DFT results

- orthorhombic calcium metatantalate(201) surface, against: InP: HSE06, as a correction to r2SCAN ionisation energy by HSE06 7.53 eV, electron affinity by HSE06 2.42 eV
- gadolinium tungsten oxide Gd6WO12 (R-3, no. 148), (0001) facet: HSE06, as a correction to r2SCAN+rVV10 ionisation energy by HSE06 6.80 eV, electron affinity by HSE06 at the most stable face 2.45 eV
- ilmenite NaSbO3 (R-3), (0001) surface, atoms: as cut: HSE06, as a correction to r2SCAN ionisation energy by HSE06 5.42 eV, electron affinity by HSE06 0.66 eV
- cesium yttrium cadmium selenide CsYCdSe3 (Cmcm, no. 63), (010) facet, atoms: as cut: HSE06, as a correction to r2SCAN+rVV10 ionisation energy by HSE06 2.76 eV, electron affinity by HSE06 -0.33 eV